Simulation summary

NiSiS (Pca21, no. 29) by r²SCAN -> total magnetic moment per atom 0.00 μB per atom
ZrAsTe (Pnma, no. 62) by r²SCAN -> total magnetic moment per atom 0.00 μB per atom
Sr2LuNbO6 (I4/m, no. 87) by r²SCAN -> total magnetic moment per atom 0.00 μB per atom
Y2Ir5B4 (Cmmm, no. 65) by r²SCAN -> total magnetic moment per atom 0.00 μB per atom
LaYCoAlO6 (P21, no. 4) by r2SCAN+U -> total magnetic moment per atom 0.00 μB per atom
LaTi2Ge2 (I4/mmm, no. 139) by r2SCAN+rVV10 (remark: the magnetic order is undecided) -> total magnetic moment per atom 0.44 μB per atom
MnS3 (Pnma, no. 62) by PBE -> total magnetic moment per atom 0.25 μB per atom
Ca8H (Fm-3m, no. 225) by r²SCAN -> total magnetic moment per atom 0.00 μB per atom
α-lanthanum metaborate by r²SCAN -> total magnetic moment per atom 0.00 μB per atom
ordered Rb0.5Li0.5AlSe2 (Pma2, no. 28) by HSEsol -> total magnetic moment per atom 0.00 μB per atom
MgAg2Sn (Fm-3m, no. 225) by r²SCAN -> total magnetic moment per atom 0.00 μB per atom
FeCoP2 (Pmc21, no. 26) by r²SCAN -> total magnetic moment per atom 0.25 μB per atom
NbNi2Zn (Fm-3m, no. 225) by r²SCAN -> total magnetic moment per atom 0.00 μB per atom
K2Fe3O6 (C2/m, no. 12) by r2SCAN+U -> total magnetic moment per atom 0.00 μB per atom
AgPd2SnSe4 (R-3m) by r²SCAN -> total magnetic moment per atom 0.00 μB per atom
AcVF6 (R-3, no. 148) by r2SCAN+rVV10 (remark: the magnetic order is undecided) -> total magnetic moment per atom 0.25 μB per atom
CsTl2GaF6 (P21/m, no. 11) by HSE06 -> total magnetic moment per atom 0.00 μB per atom
K4IrO4 (I4/m, no. 87) by r²SCAN -> total magnetic moment per atom 0.00 μB per atom
barium zirconium borate (R-3, no. 148) by r²SCAN -> total magnetic moment per atom 0.00 μB per atom
ZrMn2C2 (P-3m1, no. 164) by r²SCAN -> total magnetic moment per atom 0.00 μB per atom
RbAuTeO6 (Imma, no. 74) by r²SCAN -> total magnetic moment per atom 0.00 μB per atom
ordered Cd0.5Zn0.5Se2C2N2 (I-4, no. 82) by r²SCAN -> total magnetic moment per atom 0.00 μB per atom
SrBi2Te4 (R-3m, no. 166) by PBE -> total magnetic moment per atom 0.00 μB per atom
LuAgSe2 (P212121) by r²SCAN -> total magnetic moment per atom 0.00 μB per atom